DFT results

At the RPBE level, C11b WSi2 (112)[1-10] symmetric tilt grain boundary containing interstitial F (solute coverage of one atom per 0.82 nm²) (remark: not checked against measurements) shows a ground-state-site segregation energy from an interstitial site in bulk WSi2 (negative if energetically favourable) of -3.16 eV.
According to r2SCAN, a-InMgO_x (In:Mg = 5:1) (remark: a learned potential made the glass; not checked against measurements) has a ⟨d(In–O)⟩ of 2.183 Å, a ⟨d(Mg–O)⟩ of 2.089 Å, a mean In coordination number of 5.54, a mean Mg coordination number of 5.07 and a mean O coordination number of 3.86.